Calculated properties

r²SCAN ΔSCF on r²SCAN+rVV10 geometries predicts that a surface O atom (bonded to 2 H and Hf; donating an H bond to Cl; 0.2 Å above the adsorbate-free surface's top heavy atom) beside intact adsorbed TiCl4 on hydroxylated m-HfO2(-111) slab with 2.3 singly coordinated and 2.3 bridge-bonded OH groups per nm² of surface (coverage 0.76 × 10¹⁴ cm⁻²) (remark: its lab check passed, but had no case like this; a bond of the surface opens) has an O 1s core-level binding energy (CLBE, from the surface's pre-adsorption vacuum level, aligned to one measured peak) of 539.40 eV, an O 1s core-level shift with respect to the substrate line of 4.20 eV, an initial-state term of ΔEB(O 1s) relative to the substrate line of 2.19 eV and an O 1s final-state shift vs. the substrate line of 2.01 eV.

PBEsol ΔSCF on r²SCAN+rVV10 geometries gives an O atom (bonded to C, and to Zr of the surface) of intact adsorbed Mo(CO)6 on OH-terminated m-ZrO2(-111) (4.5 bridging OH nm⁻²) (coverage 0.75 × 10¹⁴ cm⁻²) (remark: its lab check passed, but had no case like this) an O 1s core-level binding energy (CLBE, from the surface's pre-adsorption vacuum level, aligned to one measured peak) of 539.05 eV and an O 1s core-level shift with respect to the substrate line of 4.22 eV.

PBEsol ΔSCF on r²SCAN+rVV10 geometries gives a surface O atom (bonded to H and 2 Zn, and to Si of the adsorbate; 1.7 Å below the adsorbate-free surface's top heavy atom) beside intact adsorbed SiCl4 on amorphous InGaZnO4 surface with OH at an areal density of 6.9 nm⁻² (coverage 0.86 × 10¹⁴ cm⁻²) (remark: its lab check passed, but had no case like this; one small patch, and a learned potential made the glass; the surface is metastable, as it has a lower form; at best metastable, as a reacted form is lower) an O 1s core-level binding energy (CLBE, from the surface's pre-adsorption vacuum level, aligned to one measured peak) of 537.41 eV and an O 1s core-level shift with respect to the substrate line of 2.76 eV.

PBEsol ΔSCF on r²SCAN+rVV10 geometries gives an O atom (in C3H5O; bonded to C, and to Ir of the surface) of reacted EtCOOH (split into C3H5O (on Ir and O) and OH (on Ir)) on (2×2) phase of fcc-site O on Ir(111) at 1/4 ML coverage (coverage 0.98 × 10¹⁴ cm⁻²) (remark: its lab check passed, but had no case like this; other products may be lower) an O 1s core-electron binding energy (CEBE) from EF on a scale anchored to one measured line of 531.25 eV.